Calculated properties

[r2SCAN] SnNa2Se2 (Pnma): calculated band gap = 1.5 eV
[HSE06] WYO4Cl (C2/m): calculated band gap = 4.5 eV
[HSE06] AgLuTe2 (P2/m): calculated band gap = 1.5 eV
[vdW-DF-cx] defect chalcopyrite Al2HgSe4 (I-4): calculated band gap = 1.4 eV
[HSE06] PaCF (R-3m): calculated band gap = 1.4 eV
[r2SCAN] PbInAu3 (P21/c): calculated band gap = 0.0 eV
[HSE06] LiZn2InO4 (I-4): calculated band gap = 2.7 eV
[r2SCAN] Zr4In2N3 (P-3m1): calculated band gap = 0.0 eV
[r2SCAN+rVV10] MgCs3BrCl4 (I4/mcm): calculated band gap = 5.0 eV
[r2SCAN] Rh3Sn3Ge4 (Im-3m): calculated band gap = 0.0 eV
[HSE06] CuBaSb (P63/mmc): calculated band gap = 0.1 eV
[r2SCAN] TiS (P-6m2): calculated band gap = 0.0 eV
[PBE] PaAu2Pb (Fm-3m): calculated band gap = 0.0 eV
[r2SCAN+rVV10] SnSrS2 (P21/c): calculated band gap = 1.5 eV
[r2SCAN+rVV10] RbPbBr3 (Cmcm): calculated band gap = 3.1 eV
[r2SCAN] Sn2Ir2Cs (I4/mmm): calculated band gap = 0.0 eV
[r2SCAN+rVV10] Al2BeO4 (Fd-3m): calculated band gap = 7.7 eV [lab value: Al2BeO4 (chrysoberyl, Pnma): band gap = 9.0 eV (single crystal)]
[PBEsol] SiB2O5 (P-421m): calculated band gap = 5.3 eV
[DD-r2SCANH] LiSi5BO12 (C2221): calculated band gap = 10.1 eV
[HSE06] AlCaLi3Te2Se2 (Pnma): calculated band gap = 3.2 eV
[evGW0] Be3Li2S4 (P-4m2): calculated band gap = 4.3 eV
[HSE06] Sn3CuOs2Nb3 (Cc): calculated band gap = 0.9 eV
[r2SCAN] Pd2Pt3Ga (P63/mcm): calculated band gap = 0.0 eV
[HSE06] PbBaLi2S4 (I-42m): calculated band gap = 2.4 eV